## Ca2HfNb3Ir4 (C222)
MACE-MPA-0 (machine-learned potential) results
K_0: 121 GPa

## SnGeSSe₃ (P3m1, trigonal), +0.8% biaxial strain in the (0001) plane
rev-vdW-DF2 results
E_strained − E_unstrained: 1.000 meV atom⁻¹
mean in-plane normal stress in the tension-positive convention: 0.861 GPa

## CoSr₂PO₆ (Fm3̄m, cubic)
PET-OMat-S (machine-learned potential) results
min. optical phonon freq. at Γ (imag. as negative): 87.38 1/cm

## ordered MnGa₀.₂₅Al₀.₇₅ (Pmmm, orthorhombic), spins ferromagnetic
PBEsol results
electronic density of states near the Fermi level (within about 0.4 eV): 0.579 states/eV per atom
spin polarisation in the vicinity of the Fermi level: -37.92 %
largest local spin magnetic moment μ_spin: 2.367 Bohr magnetons